Calculated properties

harmonic transition-state theory on r2SCAN+rVV10//rev-vdW-DF2 gives the reaction RuOF4* + AlH3* → AlH3F* + RuOF3* on Ru(0001) (remark: the same calculation in rev-vdW-DF2 missed its lab check on barriers) a log₁₀(k$_1$/s⁻¹), forward step, per site with θ = 1 for each adsorbed reactant, T = 200 °C of 10.9, a log₁₀(k$_1$/s⁻¹), forward step, per site with θ = 1 for each adsorbed reactant, T = 300 °C of 11.1, a log₁₀(k$_1$/s⁻¹), forward step, per site with θ = 1 for each adsorbed reactant, T = 400 °C of 11.2 and a log10 of the reverse rate constant in s⁻¹ at 300 °C, per site at unit coverages of -10.5. harmonic transition-state theory on r2SCAN+rVV10//rev-vdW-DF2 gives MoO$_2$Br$_2$* + H* → MoO$_2$Br* + HBr* on Mo(110) (5.3 H/nm² precoverage) (1.12 nm² cell) (remark: the same calculation in rev-vdW-DF2 missed its lab check on clean surfaces' barriers; it may split as it lands; no saddle, and the path may rise further; may be too fast, as any rise to the separated fragments isn't counted) a log₁₀(k$_1$/s⁻¹), forward step, per site with θ = 1 for each adsorbed reactant, T = 200 °C of -14.0, a log₁₀(k$_1$/s⁻¹), forward step, per site with θ = 1 for each adsorbed reactant, T = 300 °C of -9.1 and a log₁₀(k$_1$/s⁻¹), forward step, per site with θ = 1 for each adsorbed reactant, T = 400 °C of -5.6.